With r²SCAN+rVV10, we obtain for the reaction O-H* + Mo(PhEt)2 → O-Mo(PhEt)(PhEt·H)* (Mo(PhEt)2 = bis(ethylbenzene)molybdenum) at a full inhibitor layer of (dimethylamino)trimethylsilane (bound by SiMe3(NMe2) + H* → SiC3H9* + C2H7N; 2.8 per nm²) on amorphous SiO2 surface bearing 4.1 OH groups per nm² (supercell area of 1.45 nm²) (remark: not checked against measurements; a spectator ligand has slipped on or left its metal; an unconfirmed saddle; one patch of a glass that a learned potential made; the slab has a lower form) a TS energy relative to separated reactants of 2.84 eV, an activation barrier relative to the adsorbed state of 3.56 eV and an inhibitor-induced shift in transition-state energy (inhibited minus uninhibited surface, each at its best site) of 2.93 eV.
Calculations on incorporated water (one molecule, as H2O or two hydroxyls) in amorphous In-Ga-Zn-O with [In]:[Ga]:[Zn] = 3:1:2 (at a site beside a void where it rests at charge 0 as two hydroxyls, with O bonded to Ga at 2.10 Å, In at 2.31 Å, In at 2.42 Å, and O bonded to Ga at 1.93 Å, In at 2.12 Å, Zn at 2.40 Å, Fermi level at the conduction band minimum, against water vapour) with HSE06 (relaxed in HSE06) (remark: a learned potential made the glass; not checked against measurements, and a related check on crystals missed; without dispersion; one site in one model; includes a lasting rearrangement of the glass) yield a charged-state formation energy (q = 0) of -0.87 eV.
Calculations on cleavage fracture along a (0001) sheet of H_i defects in Co [P63/mmc, No. 194] (Γ_H = 19.12 nm⁻² (1 per primitive 2D cell), cell charge q = 0, cleaved between atomic planes spaced by 1.98 Å) with r²SCAN on rescaled PBEsol geometries (remark: not checked against measurements) yield an ideal work of separation to form two relaxed surfaces of 2.69 J m-2.
With r²SCAN+SOC, we obtain for Rh2As [Fm-3m] (remark: not checked against measurements) a square of the Drude plasma energy, (ħω_p)² of 39.3 eV².
Calculations on gaseous CoBr3 (name: cobalt tribromide) with B2GP-PLYP-D3(BJ)//ωB97X-D3(BJ) (remark: the triplet is spin-contaminated, so the true gap may differ much) yield a triplet–quintet electronic energy gap, E(triplet) − E(quintet) of 0.51 eV.
Calculations on gaseous SiF4(thf)⁺ (doublet, in loosely held pieces, cation of: tetrafluoro(tetrahydrofuran)silicon) with ωB97X-D3(BJ) yield a Si partial atomic charge (Hirshfeld) of 0.70 e, a minimum Hirshfeld charge on a single F atom of -0.18 e, a maximum Hirshfeld partial charge among the F atoms of -0.15 e, a Hirshfeld atomic spin population of silicon of 0.00 and an unpaired spin population on each fluorine from Hirshfeld analysis of 0.00.
Calculations on the decomposition of surface-bound CH3I to surface-bound CH3 and iodine adatom on W(110) with harmonic transition-state theory on rev-vdW-DF2 (remark: this method missed its lab check on barriers) yield a log10 k_fwd (s⁻¹) at 200 °C of 10.4, a log10 k_fwd (s⁻¹) at 300 °C of 10.9, a log10 k_fwd (s⁻¹) at 400 °C of 11.2, a common logarithm of the rate constant of the back reaction in s⁻¹ per site, at 300 °C and unit coverages of -7.7 and a common logarithm of the reaction probability per molecule striking the surface from the gas at 300 °C of 0.0.
Calculations on a Ga atom (neighbours O at 1.82, 1.83 and 1.85 Å; nearest metal Zn at 3.14 Å; 1.9 Å from the defect) at an O vacancy (charge +1; the missing O was bonded to 2 Ga and 1 Zn; nearest metals Ga at 1.8 Å, Ga at 1.9 Å, Zn at 2.6 Å, Ga at 3.5 Å and Ga at 3.8 Å) in a-GaZnO (Ga:Zn = 1:1) with r²SCAN (remark: a learned potential made the glass; this form is never the stable one in HSE06) yield a s-projected atomic spin population (PAW sphere) of 0.035 electrons, a p component of the local spin magnetization in the PAW sphere of 0.059 electrons and a d spin density integrated over the atom's PAW sphere of 0.011 electrons.